When a surface Zr atom (bonded to 6 O and H; 0.9 Å below the adsorbate-free surface's top heavy atom) beside intact adsorbed SiHCl3 on bare monoclinic ZrO2(-111) (coverage 0.75 per nm²) is calculated with PBEsol ΔSCF on r2SCAN+rVV10 geometries (remark: its lab check passed, but had no case like this; at best metastable, as a reacted form is lower; less sure for a transition metal in a compound), the Zr 3d5/2 core-level shift with respect to the substrate line is -0.29 eV.